Simulation summary

compound	space group	system	measured	theory	remark	result
FeB-type hafnium monosilicide	-	(001) face, 10.4 Å film	-	PW91	-	work function 4.07 eV
BiSbTe3	R3m	sheet, 1 layer	-	HSE06@PBE	doubtful	electron affinity 3.99 eV
In5PAs4	Cm	Se substituting for As (site 1 of 4), 1 in 12	-	GGA-PBEsol	doubtful	substitution energy -0.19 eV
rhodium	-	(111) face, 6.6 Å film	-	GGA-PBEsol	-	density of states within about 0.2 eV of the Fermi level 1.740 states/eV per atom
B3 zinc oxide	-	(110) face, 9.7 Å film	ZnO (P63mc): ionisation energy = 7.82 eV (photoemission threshold)	HSE06@PBE	-	ionization potential 7.52 eV
HfBaGe2Cl	Cc, #9	-	-	GGA-PBEsol	-	energy of formation -0.84 eV per atom
intermetallic Nb2WMo2	R-3m, #166	(10-11) face, 11.3 Å film	-	PET-MAD-S 1.6 (machine-learned potential)	-	surface energy 3.08 J/m²
In3P2As	P-3m1	-	-	LDA	doubtful	density of states within about 0.4 eV of the Fermi level 0.449 states/eV per atom
intermetallic BaPb3	R-3m, #166	(0001) face, 14.3 Å film	-	r²SCAN	-	density of states within about 0.2 eV of the Fermi level 0.416 states/eV per atom
MgZnO2	P4/mmm	(110) surface, 12.7 Å film	-	GGA-PBEsol	-	surface energy 0.87 J/m²
ordered Ge0.25Si0.75	Amm2, #38	antimony dopant on a germanium site, under +0.75% of biaxial strain in the (11-20) plane, 1 in 8	-	PET-OMAD-S (machine-learned potential)	-	substitution energy 0.75 eV
Nb2TaTi2HfN6	Pmm2, #25	-	-	r²SCAN	-	energy of formation -1.51 eV per atom
GeSb2STe3	R3m, #160	free-standing 2D crystal, 1 layer	-	LDA	-	energy of formation -0.10 eV per atom
ZnSiN2	R3m	neutral Zn vacancy, 28-atom cell, from the pure elements	-	GGA-PBE	-	defect formation energy 3.29 eV
YAlO3	R32	neutral H interstitial, 40-atom cell	-	r²SCAN	-	net spin moment of the cell 1 μB; largest spin moment on one atom 0.287 μB
AlNaSi2O6 jadeite	-	neutral vacancy on the aluminum sublattice, 40-atom cell	-	MS2	-	net spin moment of the cell 3.002 μB; largest spin moment on one atom 0.543 μB
intermetallic Pt3Al	I4/mcm, #140	cadmium dopant on an aluminum site, 1 in 8	-	GGA-PBE	doubtful: the average over energy may be far from the value at the Fermi level itself, and can even change the other way	density of states within about 0.4 eV of the Fermi level 0.595 states/eV per atom
PrScAgZn	P4mm	-	-	SevenNet-0 (machine-learned potential)	-	bulk modulus 58 GPa
demicheleite-(I) (bismuth sulfoiodide)	-	(010) face, 4.2 Å film	BiSI (Pnma): ionisation energy = 6.1 eV (approximate, BiOI contamination on sample surface)	HSE06@PBE	-	ionization potential 6.91 eV
SRO	Cmcm, #63	nitrogen dopant on an oxygen site (5-fold site), 8.33% N	-	GGA-PBE	-	density of states within about 0.4 eV of the Fermi level 0.581 states/eV per atom
ruthenium arsenide (RuAs4)	P2_1/c, #14	(010) face, 5.1 Å film	-	GGA-PBEsol	-	work function 4.56 eV
manganosite (manganese(II) oxide)	-	(110) face, 9.4 Å film	-	LDA	not the ground state	net moment 2.30 μB per atom
ordered PbS0.5Se0.5	R-3m, #166	(11-20) face, 8.5 Å film	-	GGA-PBEsol	-	electron affinity 3.53 eV
Zr2HfCN2	Immm, #71	(001) face, 4.9 Å film	-	GGA-PBE	-	density of states within about 0.2 eV of the Fermi level 0.404 states/eV per atom
ordered Hf0.5Zr0.5S2	C2/m, #12	free-standing 2D crystal, 2 layers	-	HSE06@PBE	-	theoretical band gap 2.13 eV
In2S3	R-3c	(0001) surface, 11.7 Å film	-	GGA-PBE	doubtful: it includes the strain energy of another functional's geometry	surface energy 0.11 J/m²
intermetallic TiTaCo6	P4/mmm, #123	molybdenum dopant on a tantalum site, 1 in 4	-	LDA	-	density of states within about 0.4 eV of the Fermi level 1.134 states/eV per atom
tantalum platinum silicide (TaPtSi2)	Pmn2_1, #31	-	-	PET-OMat-S (machine-learned potential)	-	energy of formation -0.41 eV per atom
MnP-type platinum monogermanide	-	(100) face, 8.6 Å film	-	PET-MAD-S 1.6 (machine-learned potential)	-	surface energy 1.31 J/m²
ordered Ta0.5Nb0.5Ru	P4/mmm, #123	-	-	rVV10	-	theoretical band gap 0.00 eV
intermetallic PdAu	R-3m, #166	neutral vacancy on the gold sublattice, under +1% of biaxial strain in the (0001) plane ({111} on the underlying cubic axes), 32-atom cell	-	GGA-PBEsol	-	density of states within about 0.4 eV of the Fermi level 0.722 states/eV per atom
lithium magnesium zirconium oxide (Li2MgZrO4)	I-4m2, #119	(100) face, 10.5 Å film	-	GGA-PBEsol	-	ionization potential 5.28 eV